HfCl4 adsorbed on a full inhibitor layer of butyltrihydroxysilane (bound by Si(nBu)(OH)3 + OH* → SiC4H11O3* + H2O; 4.2 per nm²), less one molecule per cell, on amorphous HfO2 with 6.7 OH per nm² (1.19 nm² cell) was studied in r2SCAN+rVV10 (remark: not checked against measurements; one patch of a glass that a learned potential made; the reference layer relaxed to a lower form), where its ΔE_ads for the molecularly adsorbed state (negative = stable) equals -1.60 eV.